The band of the Ge-H stretch of GeH bonded to three Ge (one mode per cell) beside the reacting site before the step PH3(g) → PH2* + H* (at two bonded surface atoms (bare Ge and bare Ge)) on otherwise H-terminated Ge(110) (1.4 nm² cell) was studied in DFT (PBEsol), where its harmonic wavenumber equals 1958 cm-1.
a single Pd atom adsorbed at an A-type, square-microfaceted step of Al(111) was studied in r2SCAN+rVV10 (remark: the adatom is metastable, as it's lower once it enters or rearranges the surface), where its energy at the step's foot relative to the terrace equals -1.026 eV.
Within BEEF-vdW on rev-vdW-DF2 geometries, an ordered monolayer of the silanetriol C10H7F17O3Si (O-H* + R-Si(OH)3 → O-Si(OH)2R* + H2O, R = 1H,1H,2H,2H-perfluorodecyl) on hydroxylated wurtzite ZnO(0001), with 5.6 bridging OH per nm² (remark: this kind of calculation missed its lab check; the polar slab has an unscreened field; the silanes aren't cross-linked; at one density or more, protons moved, so the layer isn't quite the equation's product; at one density or more, includes a rearrangement of the surface) is found to have a packing density with the lowest energy per molecule (out of 2.22, 2.77 and 3.7) of 2.77 molecules/nm².
the aqueous reaction CH3C(O)OOH + SiF(OH)(GeH3)2 → CH3COOH + SiF(OH)(GeH3)(OGeH3) (undissociated molecules at 1 mol/L in pure water, no explicit solvent) was studied in ωB97M-V/C-PCM//B3LYP-D4 (remark: checked against only a few measurements), where its Gibbs energy of reaction at 25 °C equals -473.3 kJ/mol.